DFT results

C6H9FO4 (P212121) by HSE06+D3(BJ) => calculated E_g (direct) 5.998 eV
C₅FeO₅ (C2/c), -2.4% isotropic strain within the (100) plane by r2SCAN+rVV10 => calculated E_g (direct) 3.838 eV
AuAl₂S₃I (Cm) by LDA => calculated E_g (direct) 1.268 eV
Cd₅SnS₅Se (Cm), in the Cd₅ZnS₅Se lattice by LDA => calculated E_g (direct) 1.555 eV